hydroxylated α-Al₂O₃(0001) termination with 15.3 μ-OH/nm², N atom (bonded to H, and to O of the surface; accepting 2 H bonds from O) of intact adsorbed NH, coverage 0.73 per nm² by r2SCAN on r2SCAN+rVV10 geometries (remark: at best metastable, as a reacted form is lower) => ground-state q_Bader(N) -0.72 e
a single C adatom on W(110) by transition-state theory on PBEsol with r2SCAN+rVV10's prefactor (remark: the same calculation in r2SCAN+rVV10 missed its lab check on barriers) => per-path rate constant for hopping in the lowest-barrier direction at 25 °C 8.8e-08 s⁻¹, per-path rate constant for hopping in the lowest-barrier direction at 100 °C 0.00092 s⁻¹, per-path rate constant for hopping in the lowest-barrier direction at 250 °C 35 s⁻¹, per-path rate constant for hopping in the lowest-barrier direction at 400 °C 12000 s⁻¹
rutile TiO2 with 2 Y for Ti and 1 O vacancy in 8 formula units, lowest arrangement found, (110) film clamped to the lattice of IrO2, space group Cm, the ideal rutile cell's axes a ≤ b, single domain at 0 K and fixed strain by GGA-PBEsol (remark: the same calculation in r2SCAN+rVV10 missed its lab check; the rutile cell is partly reconstructed; functionals disagree on how polar it is; for one orientation of the dopants; the cell is polar, so this may be a frozen ferroelectric's response; undoped rutile TiO2 comes out much too soft) => large-signal ε_r (E ⊥ film plane, ±1 MV/cm) 16.1, field-induced polarization perpendicular to the film at 1 MV/cm, for the stiffer field polarity 1.33 μC cm⁻², capacitive energy density at 1 MV/cm (E ⊥ film plane, stiffer bias direction) 0.66 J/cm³
As_N in free-standing monolayer h-BN by HSE (remark: depends on the cell's size; not checked against measurements) => formation energy when neutral (from solid As and N2 gas) 4.81 eV
polar o-HfO₂ with 6.25% of the cations replaced by Ti, (111) film at 0% biaxial strain, one quasi-random Hf30Ti2O64 cell, single domain, axis 1 the long one and 3 along the polarization as counted from fluorite by LDA (remark: not checked against measurements) => elastic stiffness C11 417 GPa, elastic stiffness C22 414 GPa, elastic stiffness C33 399 GPa, elastic stiffness C23 137 GPa, elastic stiffness C13 127 GPa, elastic stiffness C12 165 GPa
V_O in a-In-Ga-O (In:Ga = 3:1), 180-atom sample no. 7 by HSE06 (relaxed in HSE06) + transition-state theory with r2SCAN prefactors (remark: a learned potential made the glass; not checked against measurements) => activation energy of diffusion for the defect in the +2 charge state, 100–400 °C 1.54 eV, log10 of the diffusion pre-exponential factor D_0 in cm²/s, charge state +2, 100 to 400 °C -3.3
cubic copper(I) oxide (space group #224), point defect Be_Cu, with the pure elements as reservoirs by HSE (remark: not checked against measurements) => formation energy ΔE_f with the Fermi level at the center of the bandgap -1.38 eV, most stable charge state with the Fermi level at midgap 1 e, formation energy in the +1 charge state with the Fermi level at the valence band maximum -2.40 eV, formation energy in the 0 charge state with the Fermi level at the valence band maximum -0.74 eV, formation energy in the -1 charge state with the Fermi level at the valence band maximum 1.16 eV
inward diffusion of B at the Al-terminated θ-CuAl2(001) surface, 1.4 B atoms/nm², from its most stable site on the surface to that up to 2.15 Å deep by r2SCAN+rVV10 + harmonic transition-state theory on rescaled rev-vdW-DF2 geometries and vibrations (remark: not checked against measurements) => decimal logarithm of the rate constant k in reciprocal seconds at 200 °C 1.7, decimal logarithm of the rate constant k in reciprocal seconds at 300 °C 3.7, decimal logarithm of the rate constant k in reciprocal seconds at 400 °C 5.1